DFT results

| compound | system | method | remark | result |
|---|---|---|---|---|
| Sr and Sn co-doped wurtzite GaN (12.5% and 12.5% of cation sites, respectively) | fully relaxed, single Ga36Sr6Sn6N48 SQS | PBEsol | the same calculation in HSE06 missed its lab check | calculated band gap (counting any defect levels) 0.2 eV |
| titanium-doped HfO2, monoclinic P21/c polymorph, 6.25% cation-site doping | coherent with the (001) plane of the polar phase at -1% biaxial strain, in its own most stable orientation, one SQS supercell (Hf30Ti2O64) | r2SCAN | not checked against measurements | calculated band gap (counting any defect levels) 3.5 eV |
| Gd-doped rocksalt Al0.75Sc0.25N with 8.33% of the cation sites substituted | fully relaxed, single Al32Sc12Gd4N48 SQS | HSE06 on r²SCAN+rVV10 geometries | this method missed its lab check; 4f levels left out | calculated band gap (counting any defect levels) 2.2 eV |
| 5-layer stack of MoS2 in AbA CaC BcB CaC AbA stacking | sites labeled bottom to top, uppercase for anions and lowercase for cations | rev-vdW-DF2 | not checked against measurements | calculated band gap 0.9 eV |
| Sc-doped wurtzite GaN with Sc on 16.7% of cation sites | (0001) film, biaxial strain ε = -3%, one quasi-random cation arrangement in a Ga40Sc8N48 cell | HSE06 on r²SCAN+rVV10 geometries | this method missed its lab check | calculated band gap (counting any defect levels) 3.7 eV |
| Cd-doped wurtzite ZnO with Cd on 8.33% of cation sites | zero pressure, single Zn44Cd4O48 SQS realization, uniform (no nucleation or domain walls) switching through the layered hexagonal structure | HSE06 on r²SCAN+rVV10 geometries | - | calculated band gap (at the transition state) 2.5 eV |
| wurtzite Al0.67Sc0.33N with Ti on 2.08% of the cation sites and C on 2.08% of the anion sites | zero pressure, single Al31Sc16TiCN47 SQS realization, uniform (no nucleation or domain walls) switching through the layered hexagonal structure | HSE06 on r²SCAN+rVV10 geometries | - | calculated band gap (at the transition state) 2.5 eV |
| layered hexagonal (held flat) GaN with compensating vacancies on 2.08% of the cation sites and compensating vacancies on 2.08% of the N sites | fully relaxed Ga47N47 supercell | PBEsol | the same calculation in HSE06 missed its lab check | calculated band gap (counting any defect levels) 0.7 eV |
| perovskite BaTiO3 with 3 Zr for Ti in 8 formula units | one quasi-random cell, stress-free, space group Cm | LDA | not checked against measurements | calculated band gap 2.5 eV |
| wurtzite AlN with Be on 4.17% of the cation sites and O on 4.17% of the anion sites | fully relaxed, single Al46Be2N46O2 SQS | r2SCAN | the same calculation in HSE06 missed its lab check | calculated band gap (counting any defect levels) 4.8 eV |
| 180° ferroelectric domain wall parallel to (110) in the polar orthorhombic (Pca2_1) phase of Hf0.5Zr0.5O2 | with the tetragonal pattern reversed and the polar layers in register, cations ordered in planes that alternate along b | r²SCAN+rVV10 | not checked against measurements | calculated band gap (of a single domain, on the supercell's k-mesh) 4.6 eV; calculated band gap (with the walls, on the supercell's k-mesh) 4.6 eV; valence band edge relative to a single domain's -0.02 eV; conduction band edge relative to a single domain's 0.00 eV |
| tetragonal (P42/nmc) ZrO2 with Y on 6.25% of the cation sites, Ti on 3.12% of the cation sites and compensating vacancies on 1.56% of the O sites | stress-free, one quasi-random Zr29Y2TiO63 cell | r²SCAN+rVV10 | not checked against measurements | calculated band gap (counting any defect levels) 4.0 eV |
| antipolar orthorhombic (Pbca) HfO2 | clamped to the polar phase's (111) plane at -1% biaxial strain, in its own lowest orientation | PBEsol | not checked against measurements | calculated band gap 4.3 eV |
| cubic zinc-blende ZnO with 8.33% of the cations substituted by Sr | fully relaxed, single Zn44Sr4O48 SQS | r²SCAN+rVV10 | the same calculation in HSE06 missed its lab check | calculated band gap (counting any defect levels) 1.3 eV |
| wurtzite AlN with Y on 4.17% of the cation sites | stress-free, one quasi-random Al46Y2N48 cell | PBEsol | the same calculation in HSE06 missed its lab check | calculated band gap (counting any defect levels) 3.9 eV |
| polar Pca2₁ phase of Hf0.5Zr0.5O2 with 6.25 cat.% La and compensating vacancies on 1.56% of O sites | coherent with the (111) plane of the polar phase at -2% biaxial strain, in its own most stable orientation, one SQS supercell (Hf15Zr15La2O63) | HSE06 on r²SCAN+rVV10 geometries | not checked against measurements | calculated band gap (counting any defect levels) 5.1 eV |
| Pca2₁ ZrO2 with 3.12% Sn on the cation sites | stress-free, one Zr31SnO64 SQS, homogeneous ferroelectric reversal, oxygen shifting across the cation planes via the Pbcm phase | HSE06 on r²SCAN+rVV10 geometries | - | calculated band gap (at the transition state) 5.4 eV |
| layered hexagonal (held flat) Al0.75Sc0.25N with compensating vacancies on 4.17% of the cation sites and compensating vacancies on 4.17% of the N sites | fully relaxed, single Al34Sc12N46 SQS | HSE06 on r²SCAN+rVV10 geometries | this method missed its lab check | calculated band gap (counting any defect levels) 2.2 eV |
| wurtzite GaN with Er on 8.33% of the cation sites | stress-free, one quasi-random Ga44Er4N48 cell | HSE06 | this method missed its lab check; 4f levels left out | calculated band gap (counting any defect levels) 3.2 eV |
| SrHfO3 (perovskite, 8 f.u.) with 1 Al-for-Hf and 1 Ta-for-Hf substitutions | most stable of the configurations tested, unstressed P-1 structure | HSE06 on r²SCAN+rVV10 geometries | not checked against measurements | calculated band gap 5.0 eV |
| monoclinic (P21/c) Hf0.5Zr0.5O2 where La and Y occupy 3.12% and 3.12% of the cation sites and compensating vacancies occupy 1.56% of the O sites | fully relaxed, single Hf15Zr15LaYO63 SQS | LDA | not checked against measurements | calculated band gap (counting any defect levels) 3.5 eV |
| α-PbO2-type TiO2 supercell (16 formula units) containing 2 Er on the Ti sublattice and 1 oxygen vacancy | most favorable arrangement found, P1 symmetry, no external stress | HSE06 on r²SCAN+rVV10 geometries | not checked against measurements; the α-PbO2-type cell is partly reconstructed; the α-PbO2-type cell's phonons weren't tested; 4f levels left out | calculated band gap 4.2 eV |
| anatase TiO2 supercell of 16 formula units with 2 Ti replaced by B and 1 O vacancy | most stable of the configurations tested, unstressed P-1 structure | DD-PBE0 on r²SCAN+rVV10 geometries | not checked against measurements | calculated band gap 3.9 eV |
| polar o-ZrO2 co-doped on the cation sublattice with Sc (6.25%) and Nb (6.25%) | fully relaxed, single Zr28Sc2Nb2O64 SQS | HSE06 on r²SCAN+rVV10 geometries | not checked against measurements | calculated band gap (counting any defect levels) 4.7 eV |